DFT results

Compound & Case & Method & Remark & Coadsorption energy E$_{coads}$ of both reactant molecules (negative = bound) [eV] & Energy of the separated products relative to the separated reactants [eV] & ΔE on going from isolated reactants to isolated products at the preferred site among those tested [eV] \\
\hline
low-cristobalite SiO$_{2}$(101) carrying 4.9 single silanol (≡Si–OH) sites per nm² & etch step (*O)3Si(OCH3) + HF(g) + H2O(g) → (*O)2SiF(OCH3) + *OH + H2O(g) (HF breaking the Si-O back bond, with H2O as the proton's relay), simulation cell of 1.63 nm² & rev-vdW-DF2//r2SCAN+rVV10 & not checked against measurements & -1.33 & 0.40 & -0.42 \\